First-principles data

diamond cubic Si, Fe interstitial (Fe_i), charge 0, spin 1, about Td symmetry, nucleus: Si with 4 Si at 2.35 to 2.36 Å, 4.72 Å from the atom with the most spin, mean of 4 alike; hybrid DFT (HSE06) (remark: the isotropic part lacks core polarization); smallest-magnitude principal value of the ²⁹Si hyperfine tensor: 0.50 MHz; intermediate-magnitude principal value of the ²⁹Si hyperfine tensor: 1.16 MHz; ²⁹Si A-tensor eigenvalue of greatest magnitude: 1.16 MHz
4H-SiC [P63mc], O on C's site next to a vacancy of C, 4H polytype, charge -1, spin 1/2, on the hexagonal site of C and the quasi-cubic site of C, about Cs symmetry, nucleus: Si with 4 C at 1.88 to 1.92 Å, 4.15 Å from the atom with the most spin; hybrid DFT (HSE06) (remark: the isotropic part lacks core polarization); smallest-magnitude principal value of the ²⁹Si hyperfine tensor: -29.9 MHz; intermediate-magnitude principal value of the ²⁹Si hyperfine tensor: -30.2 MHz; ²⁹Si A-tensor eigenvalue of greatest magnitude: -30.6 MHz